* Ta4InC2P in No. 187: DFT (r2SCAN) lattice parameter along the a axis 3.239 Å, c-axis length 12.86 Å
* Hg3Zn4Te7 in Cm, Cu substituting for Zn (site 4 of 4), 1 in 12: hybrid DFT (HSE06) calculated widest band gap in the vicinity of the Fermi level 0.799 eV, calculated energy gap between occupied and unoccupied states 0.000 eV
* D019 TiCo3: BEEF-vdW net magnetic moment μ 0.7 μB per atom
* PdCrO4 in I41md, (110) surface, 8.9 Å film: HISS (remark: doubtful) calculated energy gap 2.2 eV
* Cu2B2S3Se in No. 5: r²SCAN+D3(BJ)-ATM calculated widest band gap in the vicinity of the Fermi level 1.782 eV, calculated energy gap between occupied and unoccupied states 1.782 eV
* BaPd6Si4 (barium palladium silicide) in No. 187, neutral point defect V_Pd (11-fold site), cell size N_atoms = 33: optB88-vdW mean density of states in a window of roughly ±0.4 eV centred on EF 0.416 states/eV per atom
* Zr-Ni compound Zr2Ni7 in No. 12, (001) slab, 17.9 Å slab: DFT (r2SCAN) E_vac − EF 4.9 eV
* SrMg2Rh in R3m, (11-20) surface, 4.6 Å film: HISS calculated energy gap 0.0 eV
* Ca-Mg-Zn-In compound Ca2Mg3ZnIn in No. 2: hybrid DFT (HSE06) volume 26 Å³/atom
* La3AgAl3Ge2 in P-62m, (10-10) surface, 18.9 Å film: DFT (LDA) mean density of states in a window of roughly ±0.2 eV centred on EF 0.455 states/eV per atom
* HfTaC2 (hafnium tantalum carbide) in No. 156, point defect Nb_Hf (site 1 of 3), sublattice concentration 1/9: DFT (r2SCAN) lattice parameter along the a axis 3.206 Å, c-axis length 15.73 Å, average distance from the impurity site to the 6 nearest atoms 2.270 Å, change in average atomic volume -0.587 %
* Au-Ag-Zn compound AuAg5Zn6 in No. 65, point defect Ga_Zn (next to 6 Ag and 2 Au), sublattice concentration 1/18: DFT (r2SCAN) mean density of states in a window of roughly ±0.4 eV centred on EF 0.229 states/eV per atom
* Zr-Co-In compound Zr6CoIn2 in No. 189: DFT (LDA) mean density of states in a window of roughly ±0.4 eV centred on EF 1.166 states/eV per atom
* Ca3ZnAl3Ge2 in P-62m: DFT (PBEsol) mean density of states in a window of roughly ±0.4 eV centred on EF 0.320 states/eV per atom
* Ca2ZrO4 in Pbam, (100) surface, 5.7 Å film: HISS VBM depth below vacuum 6.5 eV
* Ta4WSe10 (tantalum tungsten selenide), two-dimensional crystal: vdW-DF2 E_vac − EF 5.7 eV